DFT results

bare ruthenium(0001), (2,4-dimethylpentadienyl)(ethylcyclopentadienyl)ruthenium adsorbed on a full inhibitor layer of butanal (bound by butanal → C4H7O* + ½ H2; 3.8 per nm²), less one molecule per cell,, surface cell area 1.57 nm² | optB88-vdW//r²SCAN+rVV10 (remark: not checked against measurements) | energy of molecular adsorption, with negative values meaning bound: -0.97 eV
bare tungsten(110), HfCl4 adsorbed on a full inhibitor layer of hexafluoroacetylacetone (enol) (bound by Hhfac → C5HO2F6* + ½ H2; 2.0 per nm²), surface cell area 1.48 nm² | r²SCAN+rVV10 (remark: not checked against measurements) | energy of molecular adsorption, with negative values meaning bound: -0.75 eV
non-crystalline SiO$_{2}$ with 4.1 surface OH groups per square nanometer, bis(2,4-dimethylpentadienyl)ruthenium adsorbed, surface cell area 1.45 nm² | ωB97M-V//r²SCAN+rVV10 (remark: not checked against measurements; one patch of a glass that a learned potential made; the slab has a lower form) | energy of molecular adsorption, with negative values meaning bound: -1.39 eV
bare molybdenum(110), tetrakis(dimethylamido)hafnium adsorbed on a full inhibitor layer of acetic acid (bound by AcOH → C2H3O* + O* + ½ H2; 3.9 per nm²), surface cell area 1.54 nm² | optB88-vdW//r²SCAN+rVV10 (remark: not checked against measurements) | energy of molecular adsorption, with negative values meaning bound: -1.08 eV